We ran HSE06@PBE on Si replacing Ge in β-Ge3N4 [#176] (substitution level 1/12) and found that its computed widest gap near the Fermi level is 3.527 eV and its computed gap between filled and empty levels is 3.527 eV. When YAl3P4 [#8] is calculated with PBE, the density is 2.613 g/cm³, the mean distance to the nearest neighbour is 2.424 Å, the lattice constant a is 14.96 Å, the lattice constant b is 4.007 Å, the lattice constant c is 7.041 Å and the β of the conventional cell is 117.8 °.